Simulation summary

Crystal & Symmetry & Theory & Result \\
\hline
GeP7 & P21/c & r²SCAN & formation enthalpy 0.06 eV/atom \\
SrCaAl & Cmcm & r²SCAN & local magnetic moment on Sr 0.04 μ_B; local magnetic moment on Ca 0.04 μ_B \\
SrPtSi$_2$ & R$\bar{3}$m & r²SCAN & absorption cross section per particle volume (C$_{abs}$/V) for a small sphere immersed in water, 400 to 700 nm 22 μm²/μm³; absorption cross section per particle volume (C$_{abs}$/V) for a small sphere immersed in water, 700 to 1350 nm 9.7 μm²/μm³ \\
TiPdPtCu & I$\bar{4}$m2 & r²SCAN & n(Cu 3d) per atom summed over filled states 9.7; occupied Cu 3d band center relative to the Fermi level -2.89 eV \\